Formula  Symmetry  System  Method  Remark  Result
HfGeO4  Cmmm, No. 65  N-on-O substitution (next to 1 Ge and 2 Hf), 25% N  DFT (PBE)  -  net spin moment of the cell 1 μB; largest spin moment on one atom 0.574 μB
Ta2WMoSi8(010) slab  Cmm2, No. 35  12.0 Å film  RPBE  -  work function 4.23 eV
MnBi2Te4  R-3m, No. 166  freestanding sheet, 2 layers  SevenNet-0+D3(BJ) (machine-learned potential)  -  cleavage energy 0.43 J/m²
stishovite (SiO2)  P4_2/mnm, No. 136  Ge-on-Si substitution, 1 in 8  MACE-MPA-0 (machine-learned potential)  -  substitution energy 3.12 eV
PtNiSi2(100) slab  Pmn2_1, No. 31  10.6 Å film  WC  -  work function 4.83 eV
Si4GeC3  Cmm2, No. 35  Bi-on-Ge substitution, under -3% of biaxial strain in the (110) plane (on the ordered crystal's own axes), 1 in 4  DFT (PBE)  doubtful  substitution energy 3.22 eV
SnGe3SSe3  Pm, No. 6  -  rVV10  -  calculated widest gap near the Fermi level 0.725 eV; calculated gap between filled and empty levels 0.725 eV
TiNbO4  I-4m2, No. 119  -  DFT (PBE)  -  largest spin moment on one atom 0.463 μB
fcc Ti  -  -  optB88-vdW  -  density of states within about 0.2 eV of the Fermi level 1.674 states/eV per atom; mean Fermi velocity 3.581 10⁵ m/s
Pb2SeS  -  freestanding sheet  DFT (PBEsol)  -  electron affinity 3.14 eV
ZrCoNiSi2(100) slab  I-4m2, No. 119  5.6 Å film  DFT (PBEsol)  -  mean distance to the nearest neighbour 2.318 Å; distance between the film's outermost nuclei 4.124 Å; shortest distance between two atoms 2.173 Å
beta-ZrNCl  -  -  DFT (LDA)  -  hole mass (harmonic mean over directions) 0.893 m_e
PdPtSTe  R3m  P substituting for S, 1 in 7  r²SCAN+D3(BJ)  -  lattice constant a 3.802 Å; lattice constant c 19.06 Å; mean distance from the doped site to its 3 nearest neighbours 2.320 Å; change in volume per atom 0.525 %
Fe4Co  R-3m  Mn substituting for Co, 14.3% Mn  DFT (PBE)  -  density of states within about 0.4 eV of the Fermi level 0.778 states/eV per atom; spin polarisation near the Fermi level 6.09 %; net spin moment of the cell 79.61 μB; largest spin moment on one atom 2.579 μB
HfZrO4  P-4m2  neutral Zr-on-Hf antisite, 24-atom cell  DFT (PBE)  -  calculated widest gap near the Fermi level 4.195 eV; calculated gap between filled and empty levels 4.195 eV
MgHg4Te5  I-4m2  (100) surface, 6.9 Å film  DFT (PBEsol)  -  surface energy 0.24 J/m²
O3-NaScO2(11-20) slab  R-3m, No. 166  7.9 Å film  DFT (PBEsol)  -  calculated band gap 2.94 eV
trigonal Se  -  neutral Cu in an interstitial position, 27-atom cell, from the pure elements  DFT (LDA)  doubtful: it includes the strain energy of another functional's geometry  formation energy 0.83 eV
Sn4S5Se3  Cm  neutral Se vacancy (site 2 of 3), 24-atom cell, from the pure elements  SevenNet-0+D3(BJ) (machine-learned potential)  -  formation energy 1.40 eV
SrLaI4(001) slab  C2/c, No. 15  6.2 Å film  DFT (PBE)  -  mean distance to the nearest neighbour 3.244 Å; distance between the film's outermost nuclei 4.464 Å; shortest distance between two atoms 3.219 Å
NbVO5  Cc  neutral Nb vacancy, 28-atom cell  DFT (PBE)  doubtful: the moment doesn't fit the electron count, so bands are partly filled on this k-mesh  net spin moment of the cell 3.574 μB; largest spin moment on one atom 0.678 μB
CdMgCl4  I-4, No. 82  In-on-Cd substitution, 1 in 5  DFT (PBEsol)  -  net spin moment of the cell 1 μB; largest spin moment on one atom 0.240 μB
V2AlC MAX phase(11-20) slab  P6_3/mmc, No. 194  5.8 Å film  DFT (PBEsol)  -  work function 4.01 eV
MoAlSi(0001) slab  P3_212, No. 153  8.8 Å film  DFT (PBEsol)  -  work function 4.14 eV